1. Ge3SiO8 (Cmmm): HSEsol theoretical largest eigenvalue gap in the neighborhood of the Fermi level 3.672 eV, theoretical E_LUMO − E_HOMO 3.672 eV
2. Mg₂GeHfO₆ (R3), substitutional Bi on the Hf site, substitution level 1/4: HSE06 theoretical largest eigenvalue gap in the neighborhood of the Fermi level 2.622 eV, theoretical E_LUMO − E_HOMO 1.252 eV, total spin moment ms of the cell 1 μB, largest local magnetic moment (spin contribution) 0.191 μB
3. KLiSnN₂ (P4̄m2), substitutional Bi on the Sn site, substitution level 1/6: r2SCAN theoretical largest eigenvalue gap in the neighborhood of the Fermi level 0.454 eV, theoretical E_LUMO − E_HOMO 0.000 eV
4. AlGaTe₂, substitutional Pb on the Ga site in a sheet, doped with 20% lead: PBEsol theoretical largest eigenvalue gap in the neighborhood of the Fermi level 0.725 eV, theoretical E_LUMO − E_HOMO 0.071 eV